| Crystal | Case | Theory | Remark | Removal energy (at the easiest site found, with any ligands taken from the surface) [eV] |
|---|---|---|---|---|
| Si(111), with one Cl on each top Si atom, after adsorbing 6.9 Cl per nm² | removal of one surface atom as SiCl2(g), 1.15 nm² cell | RPBE//r²SCAN+rVV10 | not checked against measurements; a rebuilt layer, which a real surface needn't reach; an upper bound | 0.95 |
| wurtzite ZnO(0001), hydroxylated at 5.6 bridging OH per nm², with Cl substituted for 1.8 OH per nm² | removal of one surface atom as ZnCl2(g), 1.08 nm² surface cell | rev-vdW-DF2//r²SCAN+rVV10 | not checked against measurements; a rebuilt layer, which a real surface needn't reach; an upper bound; the polar slab has an unscreened field | 4.25 |
| rearranged OH-terminated amorphous InGaZnO<sub>4</sub> after adsorption of 3.4 HF/nm² | removal of one surface atom as ZnF2(g), 1.16 nm² surface cell | rev-vdW-DF2//r²SCAN+rVV10 | not checked against measurements; a rebuilt layer, which a real surface needn't reach; an upper bound; one patch of a glass that a learned potential made | 3.46 |
| initially bare Cu(111), after adsorbing 9.1 O per nm² | removal of one surface atom as CuO(g), 0.66 nm² cell | RPBE//r²SCAN+rVV10 | not checked against measurements; a rebuilt layer, which a real surface needn't reach; an upper bound | 3.60 |
| HCl adsorbed at 3.4 nm⁻² on hydroxylated bixbyite In<sub>2</sub>O<sub>3</sub>(111) bearing 3.4 bridge-bonded OH per nm² | removal of one surface atom as InCl3(g), 1.78 nm² surface cell | HSE06//r²SCAN+rVV10 | not checked against measurements; a rebuilt layer, which a real surface needn't reach; an upper bound | 2.95 |
| bare GaAs(110) following chlorine adsorption, 11.8 × 10¹⁴ cm⁻² Cl added | removal of one surface atom as GaCl3(g), 1.35 nm² surface cell | r²SCAN+rVV10 | not checked against measurements; a rebuilt layer, which a real surface needn't reach; an upper bound | 0.73 |
| bare RuAl(110) following chlorine adsorption, 1.0 × 10¹⁴ cm⁻² Cl added | removal of one surface atom as Ru(g), 1.00 nm² surface cell | RPBE//r²SCAN+rVV10 | not checked against measurements; an upper bound; r2SCAN+rVV10's magnetism here may be an artefact | 6.40 |
| β-Si<sub>3</sub>N<sub>4</sub>(0001) with 6.0 NH<sub>2</sub> and 6.0 NH per nm², after replacing 6.0 NH<sub>2</sub> per nm² by Cl | removal of one surface atom as SiCl4(g), 1.50 nm² surface cell | HSE06//r²SCAN+rVV10 | not checked against measurements; an upper bound | 7.38 |
| AlN(0001) with 75% of the surface Al atoms terminated by NH<sub>2</sub> and 25% by NH<sub>3</sub>, after replacement of 3.0 NH<sub>2</sub>/nm² with Br | removal of one surface atom as AlBr3(g), 1.00 nm² surface cell | RPBE//r²SCAN+rVV10 | not checked against measurements; a rebuilt layer, which a real surface needn't reach; an upper bound; the polar slab has an unscreened field | 3.48 |
| O-covered Al(100) at a coverage of 6.3 O atoms/nm², starting from the clean surface | removal of one surface atom as AlO(g), 1.27 nm² surface cell | RPBE//r²SCAN+rVV10 | not checked against measurements; a rebuilt layer, which a real surface needn't reach; an upper bound | 5.55 |
| initially bare W(110), after adsorbing 14.2 F per nm² | removal of one surface atom as WF4(g), 0.85 nm² cell | rev-vdW-DF2//r²SCAN+rVV10 | not checked against measurements; an upper bound | 4.97 |
| GaN(0001), with OH on three in four of the top Ga atoms and H2O on the rest, after adsorbing 3.8 HCl per nm² | removal of one surface atom as GaCl3(g), 1.05 nm² cell | RPBE//r²SCAN+rVV10 | not checked against measurements; a rebuilt layer, which a real surface needn't reach; an upper bound; the polar slab has an unscreened field; the starting surface has a lower form | 2.17 |
| Si0.5Ge0.5(100)-(2×1), with one H on each dimer atom, after replacing 6.5 H per nm² by I | removal of one surface atom as SiI(g), 1.23 nm² cell | r²SCAN+rVV10 | not checked against measurements; an upper bound; one random arrangement of the alloy | 5.37 |
| surface-hydroxylated m-HfO<sub>2</sub>(001) having 7.6 bridging hydroxyls (OH) per nm² and then taking up 1.9 HCl/nm² | removal of one surface atom as H2O(g), 1.05 nm² surface cell | RPBE//r²SCAN+rVV10 | not checked against measurements; an upper bound | 0.65 |
| bare NiAl(110) following oxygen adsorption, 26.0 × 10¹⁴ cm⁻² O added | removal of one surface atom as NiO(g), 0.92 nm² surface cell | RPBE//r²SCAN+rVV10 | not checked against measurements; a rebuilt layer, which a real surface needn't reach; an upper bound | 5.83 |
| Ge(111), H-capped at every top Ge atom, with I in place of 0.8 H per nm² | removal of one surface atom as GeI(g), 1.25 nm² surface cell | rev-vdW-DF2//r²SCAN+rVV10 | not checked against measurements; an upper bound | 4.23 |